Simulation summary

orthorhombic KH2PO4
functional: DFT (r2SCAN)
formation energy: -1.97 eV/atom
measured: KH2PO4 (I-42d): formation enthalpy = -1568.3 kJ/mol, or -2.0318 eV/atom (298 K)

monoclinic NiPdO4 (P2/m, monoclinic)
functional: r²SCAN+rVV10
formation energy: -0.67 eV/atom

arsenopyrite-type RhSb2
functional: DFT (PBEsol)
formation energy: -0.48 eV/atom

orthorhombic CaPoO3 (Pnma, orthorhombic)
functional: DFT (r2SCAN)
formation energy: -1.95 eV/atom